At the r2SCAN+rVV10 level, the band of the bend of CH bonded to two C and Zr (mixed with the C-C stretch of CH bonded to two C and Zr; the highest in wavenumber of 6 such; 2 modes per cell) at the reacting site after the step O-SiMe3* + ZrCp(NMe2)3 → O-Zr(C5H5)(NMe2)2* + SiMe3(NMe2) (earlier: SiMe3(NMe2) binds at O-H and loses NMe2 as HNMe2) on α-cristobalite SiO2(101) with a single-silanol density of 4.9 nm⁻² (simulation cell of 1.6 nm²) (remark: the product may have lower forms) shows an assigned motion's contribution to the vibrational band of 53 %.